According to r2SCAN+rVV10, O6PbTi2 [No. 162] has an elastic shear modulus of 89 GPa and a modulus of elasticity in tension of 231 GPa.

According to HSE06, Ca2FNbO4 [No. 62] has a magnetic moment per atom of 0.0 μB/atom.

According to r2SCAN, Bi10CsNb20Ta35 [No. 83] has a magnetic moment per atom of 0.0 μB/atom.

At the r2SCAN level, the (110) Ir2O7Pb2 surface [No. 227] shows a surface formation energy of 1.6 J/m².

According to r2SCAN, the (311) half-Heusler GaLiSn surface has a surface formation energy of 0.9 J/m².

At the r2SCAN level, CdP2S2Ta2V [No. 166] (treated as non-magnetic) shows a formation enthalpy of -0.9 eV/atom.

At the G0W0 from r2SCAN, with spin-orbit coupling where it matters, at 300 K level, BaCaMgP2 [No. 36] (start: r²SCAN, carriers: electrons) shows an n-type DOS effective mass m_d* at the G₀W₀ level of 0.55 m_0.

At the r2SCAN+U level, Ba7BiCu4Ir4O24 [No. 77] shows a magnetic moment per atom of 0.0 μB/atom.

At the r2SCAN+U level, a neutral V vacancy in Al2VO4 [Pmma] shows a change in net spin moment caused by a single vacancy of 1.02 μ_B.

According to r2SCAN, the (0001) surface of D019 Fe3Ge [P63/mmc] has a workfunction of 4.7 eV.

According to HSE06, TlPd2GaSe4 [P4/nmm] has a calculated smallest valence-to-conduction band separation at the same k-point of 0.86 eV, a calculated SOC-corrected band gap of 0.63 eV, a ρ_calc of 7.03 g/cm^3 and a ΔE vs. competing phases of 51 meV per atom.

At the r2SCAN level, C12F9Hf8Zr8 [No. 146] shows a mean atomic volume of 13 Å3/atom.

At the r2SCAN+rVV10 level, KTlCS3 [Cc] shows a ρ_calc of 4.04 g/cm^3, a ΔE vs. competing phases of 103 meV per atom and a cohesive energy E_c of 3.80 eV/atom.

According to r2SCAN, ErIrNi4 [No. 191] has a bulk modulus K of 182 GPa.

According to r2SCAN, the (0001) surface of Ca23HgSb8(BO3)8 [P3m1] (remark: may be polar) has a surface formation energy of 1.3 J/m².

At the r2SCAN+rVV10 level, Nb4Pt4In3Ga [Pmm2] shows a formation enthalpy of -0.5 eV/atom.

At the r2SCAN level, the (1-12) Al4Cu6Mg3Se16Zn4 surface [No. 1] shows a surface formation energy of 0.5 J/m².

At the the study of adsorption in HSE06+D4 (starting from r2SCAN's structures) level, the (131) HfMg3N6Ti2 surface [No. 12] (slab: large) shows a ΔE_ads(CO) at the HSE06-D4 level of -1.19 eV.

At the r2SCAN level, the (001) surface of LiRuAl2 [P4/mmm] shows a surface formation energy of 1.0 J/m².

At the r2SCAN level, the (130) surface of Sc4O5 [I4/m] shows a workfunction of 2.2 eV.

According to PBEsol, CaPt2Sn3 [No. 224] has a formation enthalpy of -0.7 eV/atom.

At the r2SCAN+rVV10 level, Ge7Hf6Se7 [No. 12] shows a calculated band-gap energy of 0.0 eV.

At the r2SCAN level, the (110) pyrochlore lanthanum cerate surface shows a surface formation energy of 1.0 J/m².

According to r2SCAN, the (110) pyrochlore cadmium pyroantimonate surface has a surface formation energy of 1.6 J/m².